Calculated properties

compound & functional & remark & migration barrier of interstitial H [eV] \\
\hline
H diffusion in bulk Ru & rev-vdW-DF2 & the same calculation in r2SCAN missed its lab check & 0.50 \\